Computed values

* wurtzite aluminum arsenide: DFT-r2SCAN ΔEf -0.6 eV atom⁻¹; vs observed: AlAs (cubic, F-43m): formation enthalpy -116.3 kJ/mol (298 K)
* TaHgS2 [R-3m]: r2SCAN+rVV10 ΔEf -0.9 eV atom⁻¹